Calculations on NV⁻ in 3C-SiC with PBE (216 sites) yield an axial zero-field splitting (ZFS) constant D of 969.7 MHz, a rhombic fine-structure parameter E of 2.02 MHz, a contact hyperfine parameter a for ¹³C on site C1 of 53.0 MHz and an anisotropic hyperfine constant b of ¹³C at C1 of 21.7 MHz.
With RPBE against the same mixture, we obtain for V₃AsN (Cmcm, No. 63) (compare: mixture) a RPBE energy relative to the mixture of competing phases of 29 meV per atom.